DFT results

We ran DFT (r2SCAN) on KCdClBr₂ (P2₁/m) and found that its crystallographic density Dx is 3.730 g cm⁻³, its average distance from each atom to its closest neighbor is 2.733 Å, its lattice parameter a is 8.609 Å, its lattice parameter b is 4.221 Å, its unit-cell parameter c is 8.631 Å and its angle between the a and c axes of the conventional cell is 100.1 deg.

When ZnGeN2 (R-3m) (on the lattice of ZnSiN2) is calculated with DFT (r2SCAN), the average distance from each atom to its closest neighbor is 2.008 Å and the mean bond length between the Ge site and its 6 nearest neighbours is 1.965 Å.

We ran BEEF-vdW on the strontium hafnium zirconium phosphide Sr₂HfZrP₄ (P2/m) and found that its average volume per atom is 23.0 Å³/atom.

When W₄SiC₂P (P6̄m2) is calculated with DFT (r2SCAN), the E_form is 0.08 eV/atom.